crystal & symmetry & theory & RMS displacement of Sb along one axis at 298 K (r2SCAN+rVV10) [Å] \\
\hline
CuAu-ordered GaSb0.5As0.5 & P-4m2 & r2SCAN+rVV10, harmonic & 0.0924 \\